Calculated properties

Formula	Functional	Remark	ΔrE for separately adsorbed species [eV]
the reaction Ni(PF3)4* → Ni(PF3)3* + PF3* on Si-terminated NiSi2(111)	r2SCAN+rVV10//rev-vdW-DF2	this method puts whole depositions too far uphill	0.00